Calculated properties

BiSr2Te [Cmcm, #63] / r2SCAN+rVV10 / electrons per atom (filled shells, Bi 6s): 1.8 / band centre from the Fermi level (filled shells, Bi 6s): -10.49 eV / electrons per atom (filled shells, Bi 6p): 4.3 / band centre from the Fermi level (filled shells, Bi 6p): -1.83 eV / electrons per atom (filled shells, Te 5s): 1.8 / band centre from the Fermi level (filled shells, Te 5s): -11.13 eV
Mn3K6Br14 [P3, #143] / r2SCAN+U+rVV10 / electrons per atom (filled shells, K 3p): 6.0 / band centre from the valence band top (filled shells, K 3p): -12.27 eV / electrons per atom (filled shells, Mn 3d): 5.2 / band centre from the valence band top (filled shells, Mn 3d): -3.35 eV / electrons per atom (filled shells, Br 4p): 5.6 / band centre from the valence band top (filled shells, Br 4p): -1.70 eV
PuPtBaS3 [Cmcm, #63] / r²SCAN / electrons per atom (filled shells, Ba 5p): 6.0 / band centre from the valence band top (filled shells, Ba 5p): -13.25 eV / electrons per atom (filled shells, Pt 5d): 8.8 / band centre from the valence band top (filled shells, Pt 5d): -2.93 eV / electrons per atom (filled shells, Pu 6d): 2.5 / electrons per atom (filled shells, Pu 5f): 5.2
C9H7BrO2 [P1, #1] / r2SCAN+rVV10 / electrons per atom (filled shells, C 2p): 2.7 / band centre from the valence band top (filled shells, C 2p): -5.13 eV / electrons per atom (filled shells, H 1s): 0.7 / band centre from the valence band top (filled shells, H 1s): -5.58 eV / electrons per atom (filled shells, O 2p): 4.6 / band centre from the valence band top (filled shells, O 2p): -3.65 eV
Cr5CsTe8 [C2/m, #12] / r2SCAN+rVV10 / electrons per atom (filled shells, Te 5p): 4.5 / band centre from the Fermi level (filled shells, Te 5p): -2.93 eV
NbTiLaO6 [P-31c, #163] / r²SCAN / electrons per atom (filled shells, Nb 4d): 2.5 / band centre from the valence band top (filled shells, Nb 4d): -3.46 eV / electrons per atom (filled shells, O 2p): 4.8 / band centre from the valence band top (filled shells, O 2p): -1.88 eV
Bi2GaMg [P4/mmm, #123] / r2SCAN+rVV10 / electrons per atom (filled shells, Ga 4s): 1.7 / band centre from the Fermi level (filled shells, Ga 4s): -4.96 eV / electrons per atom (filled shells, Ga 4p): 1.7 / electrons per atom (filled shells, Bi 6s): 1.9 / band centre from the Fermi level (filled shells, Bi 6s): -10.86 eV / electrons per atom (filled shells, Bi 6p): 3.4
YCBr [C2/m, #12] / r2SCAN+rVV10 / electrons per atom (filled shells, Y 4d): 1.9 / electrons per atom (filled shells, C 2p): 3.1 / electrons per atom (filled shells, Br 4p): 5.3 / band centre from the Fermi level (filled shells, Br 4p): -4.49 eV